| Compound | Case | Method | Remark | Oxygen-17 quadrupolar coupling C_Q [MHz] |
|---|---|---|---|---|
| glassy InGaZnO4 | O atom (bonded to 3 In and 1 Zn; 2.70 Å from the defect) at an O vacancy (charge +2; the missing O was bonded to 3 In and 1 Zn; nearest metals In at 2.2 Å, In at 2.4 Å, Zn at 2.5 Å, In at 2.5 Å and Zn at 3.1 Å) | HSE06 on r2SCAN geometries | such values missed their lab check; a learned potential made the glass | 0.71 |